First-principles data

At the GGA-PBE level, monoclinic Al2InGa3P6 (Cm, #8) (remark: doubtful: it includes the strain energy of another functional's geometry) shows a mixing energy relative to InGaP2 and AlGaP2 in the Cm structure of 3.878 meV/atom.